Crystal  Symmetry  Case  Theory  Remark  Surface energy per unit area [J m-2]
cubic InN(110) surface  -  slab thickness = 10.6 Å  DFT-LDA  -  1.64
CdSe<sub>2</sub>O<sub>5</sub>(001) surface  C2/c, no. 15  slab thickness = 13.1 Å  PET-MAD-S 1.6 (machine-learned potential)  -  0.28
Ga<sub>2</sub>Al<sub>2</sub>SiO<sub>8</sub>(001) surface  C2/m, no. 12  slab thickness = 7.4 Å  MACE-MPA-0 (machine-learned potential)  -  1.24
ZrCoH3  Cmcm  (100) surface, 5.3 Å film  r2SCAN+rVV10  doubtful  2.07
ordered InP<sub>0.4</sub>As<sub>0.6</sub>(11-20) surface  R3m, no. 160  slab thickness = 4.3 Å  DFT (PBE)  -  0.39
ThCr2Si2-type BaPd2As2  I4/mmm  (100) surface, 4.5 Å film  PET-OMat-S (machine-learned potential)  -  0.48
LaLuO<sub>3</sub>(100) surface  P2<sub>1</sub>/m, no. 11  slab thickness = 11.9 Å  PBE+D4  doubtful: it includes the strain energy of another functional's geometry  0.91
MnFe3  C2/m  (010) surface, 7.2 Å film  DFT-LDA  doubtful  3.71
WRuO<sub>4</sub>(100) surface  Cmmm, no. 65  slab thickness = 13.5 Å  PET-MAD-S 1.6 (machine-learned potential)  -  1.50
ordered PbTe<sub>0.5</sub>S<sub>0.5</sub>(11-20) surface  R-3m, no. 166  slab thickness = 4.4 Å  revPBE  doubtful: it includes the strain energy of another functional's geometry  0.07
ordered InP<sub>0.5</sub>Sb<sub>0.5</sub>(11-20) surface  R3m, no. 160  slab thickness = 4.4 Å  PW91  -  0.34
Ta2NbN3  P-62m  (10-10) surface, 9.0 Å film  DFT (PBEsol)  -  3.58
RuRhCoAl<sub>3</sub>(010) surface  Amm2, no. 38  slab thickness = 10.3 Å  DFT (r2SCAN)  -  2.46
YCu  Pm-3m  (110) surface, 4.8 Å film  DFT (PBE)  doubtful: it includes the strain energy of another functional's geometry  1.06
ScInN2  P4/mmm  (110) surface, 6.8 Å film  PET-OMAD-S (machine-learned potential)  -  1.06
NiAs-type CrTe  P63/mmc  (11-20) surface, 4.0 Å film  MACE-MPA-0 (machine-learned potential)  -  0.31